Calculated properties

crystal	system	theory	E_HOMO vs. vacuum level on the side with the atom [eV]	lowest unoccupied level relative to vacuum on the atom side [eV]
lone tin adatom on suspended monolayer 1H-WS₂ with one W vacancy and its entire first S coordination shell of six atoms also vacant	where it lands, in a periodic sheet of 74 atoms	HSE06+rVV10 on r2SCAN+rVV10 geometries	-6.06	-5.16